First-principles data

HSE06 predicts that AgAsCaO4 (Pnma) has a volume of 15.0 Å³/atom.
r2SCAN+rVV10 predicts that As2Mo2Ta2W3 (I4/mmm) has a volume of 16.3 Å³/atom.